DFT results

formula  space group  case  theory  remark  ΔEB(Ba 3d) relative to Ba_Hf (q = -2) [eV]
monoclinic HfO2  P21/c, monoclinic  Ba–N complex (Ba_Hf–N_O), charge +3, on the O site with 3 Hf at 2.04 to 2.14 Å, atom: Ba with 9 O at 2.31 to 3.19 Å and 1 N at 2.82 Å, part of the defect  HSE06 ΔSCF on r2SCAN geometries  such values missed their lab check, which had only other elements  3.25